Task: estimate the r2SCAN+rVV10 result for trigonal AlSiTe3 (P-31m) (evaluated at temperature T = 300 K).
Answer: grain-interior phonon thermal conductivity parallel to a at 100 nm grain size 4.3 W m⁻¹ K⁻¹, b-axis lattice thermal conductivity of a single 100 nm grain 4.3 W m⁻¹ K⁻¹ and phonon thermal conductivity in the c direction inside one 100 nm grain 0.55 W m⁻¹ K⁻¹